GGA-PBEsol run on β-Si3N4(0001) with 6.0 NH2 and 6.0 NH per nm², band of the free N-H stretch of hydrogen-bonded NH2 bonded to Si (one mode per cell) at the reacting site after the step N-HfCl2(NH2)* + NH3 → N-HfCl(NH2)2* + HCl (earlier: HfCl4 binds at N-H and loses Cl as HCl, then NH3 replaces the grafted group's Cl with NH2, releasing HCl), 1.5 nm² cell (remark: not checked against measurements; the product may have lower forms; rough, from few k-points) finished: infrared intensity (per cell, summed over both in-plane directions) = 32 km/mol
rev-vdW-DF2 run on amorphous HfO2 with 6.7 OH per nm², band of the bend of OH bonded to two Hf (the 2nd highest in wavenumber of 6 such; one mode per cell) at the reacting site before the step O-H* + O-HfCl3* → (O)2HfCl2* + HCl (earlier: HfCl4 binds at O-H and loses Cl as HCl), 1.2 nm² cell (remark: not checked against measurements; one small patch, and a learned potential made the glass) finished: infrared intensity (per cell, field normal to the surface) = 0.2 km/mol